Calculated properties

With PBE0@PBE, we obtain for oxygen-site nitrogen (N_O) (site 1 of 3) in Ta₂O₅ (Cmmm, orthorhombic) (x_N = 10%) a theoretical occupied-unoccupied gap of 2.348 eV, a total magnetic moment per cell of 1 Bohr magnetons and a maximum local spin moment of 0.272 Bohr magnetons.
With DFT (LDA), we obtain for In6AsSb5 (P-4m2) a theoretical occupied-unoccupied gap of 0.000 eV.
Calculations on a neutral fluorine interstitial defect (Fᵢ) in MgZnSi₂O₆ (R3, rhombohedral) (40-atom host supercell) with HSE06@PBE yield a theoretical occupied-unoccupied gap of 3.574 eV, a total magnetic moment per cell of 1 Bohr magnetons and a maximum local spin moment of 0.370 Bohr magnetons.
With PBE+D3(BJ), we obtain for a neutral sulfur-on-tungsten antisite (S_W) in WMo₃S₇Se (P3m1, trigonal) (48-atom host supercell) a theoretical occupied-unoccupied gap of 0.195 eV.
Calculations on a neutral tellurium monovacancy (V_Te) (site 2 of 2) in W₂SSeTe₂ (P3m1, trigonal) (24-atom host supercell) with DFT (LDA) yield a theoretical occupied-unoccupied gap of 0.097 eV.
Calculations on Sn substituting for Al (site 1 of 3) in Al3NPAs (Imm2) (1 in 15) with DFT-PBEsol yield a theoretical occupied-unoccupied gap of 0.000 eV.
Calculations on tellurium-site phosphorus (P_Te) in CrSiTe₃ (R3̄, rhombohedral) (1 out of 18) with rev-vdW-DF2+U (remark: doubtful: the moment doesn't fit the electron count, so bands are partly filled on this k-mesh) yield a theoretical occupied-unoccupied gap of 0.000 eV.
With DFT-PBE, we obtain for Ru₄Ge₃Si (R3, rhombohedral) a theoretical occupied-unoccupied gap of 0.150 eV.
Calculations on oxygen-site nitrogen (N_O) (next to 2 Si) in TiSi₂O₆ (C222, orthorhombic) (x_N = 16.7%) with PBE0+D3(BJ)-ATM yield a theoretical occupied-unoccupied gap of 2.942 eV, a total magnetic moment per cell of 1 Bohr magnetons and a maximum local spin moment of 0.534 Bohr magnetons.
With PBE+D3, we obtain for a neutral gallium-on-indium antisite (Ga_In) (next to 3 As and 1 P) in In₂Ga₂PAs₃ (R3m, rhombohedral) (32-atom host supercell) a theoretical occupied-unoccupied gap of 0.000 eV.
Calculations on oxygen-site fluorine (F_O) in CdO (Fm3̄m, cubic) (1 out of 16) with WC yield a theoretical occupied-unoccupied gap of 0.000 eV.
Calculations on Pb substituting for In (next to 4 P) in In2PAs (P-4m2) (25% Pb) with DFT-PBEsol yield a theoretical occupied-unoccupied gap of 0.000 eV.